At the DFT-PBEsol level, SnK2BaS2Se2 (space group No. 5) shows a mean distance d_avg of the 5 nearest atoms from the K site of 3.265 Å.